hafnium dioxide in Pca2₁, Mg substitutional on Hf neighboring a N substitutional on O, charge +2, spin 1/2, on the O site with 3 Hf at a mean 2.10 Å, about C1 symmetry, nucleus: Mg with 6 O at 1.93 to 2.36 Å and 1 N at 2.29 Å, part of the defect, 2.29 Å from the atom with the most spin
functional: r²SCAN on HSE06 geometries
remark: the electron may be partly the host's own
²⁵Mg nuclear quadrupole coupling constant: 12.9 MHz
Voronoi atomic spin population ρ: 0.004 electrons

antiferrodistortive strontium titanium oxide, Au substitutional on Ti, net magnetization 0 μB (q = -1), 1 μB (q = -2)
functional: DD-r²SCAN
remark: one charge is never the lowest (negative U); depends on the cell's size; may include a distortion of the host itself; such values missed their lab check
PL FWHM (0 K, hole capture, initial charge -2): 0.61 eV

the reaction MoOBr2* → MoOBr* + Br* on Si-terminated Mo5Si3(110)
functional: harmonic transition-state theory on rev-vdW-DF2
remark: this method missed its lab check on barriers
log₁₀ of the forward rate constant k_f (s⁻¹) at 200 °C: 3.0
log₁₀ of the forward rate constant k_f (s⁻¹) at 300 °C: 4.9
log₁₀ of the forward rate constant k_f (s⁻¹) at 400 °C: 6.1
log10 of the reverse reaction rate per site in s⁻¹ at unit coverages and 300 °C: 3.2

aqueous-phase reaction SiF₃-SiF₃ + HF₂⁻ (Si–Si cleavage, Si cluster model), with 3 extra explicit water molecules and 1 M etchant, via an associative route
functional: PBE0-D3(BJ)/SMD//B3LYP-D4
remark: this method missed its lab check; in ωB97M-V/SMD it lies below a neighboring minimum, so is no barrier from that side
Gibbs free energy change at 25 °C from the separated reactants to transition state 4 (in which 2 H transfers occur): -47.5 kJ/mol